At the DFT-PBE level, hexagonal NiTe$_2$ (nickel ditelluride) (space group P6$_3$/mmc, no. 194) (remark: doubtful: it includes the strain energy of another functional's geometry) shows an E − E(Pa$\bar{3}$) of 61.77 meV atom⁻¹.